First-principles data

## ordered HgSe$_{0.5}$Te$_{0.5}$ (R3m, No. 160)
PET-MAD-S 1.6 (machine-learned potential) results
formation energy from the elements: -0.22 eV atom⁻¹